Simulation summary

[hybrid DFT (HSE06)] BrF2GeNa (P21/m): density ρ = 3.599 g/cm³, average nearest-neighbor distance = 2.245 Å, lattice constant a = 6.685 Å, cell length b = 3.830 Å, c = 7.911 Å, angle between the a and c axes of the conventional cell = 103.4 °
[optPBE-vdW] TiRhZn (P-3m1): mean density of states in a window of roughly ±0.2 eV centred on E_F = 0.602 states/eV per atom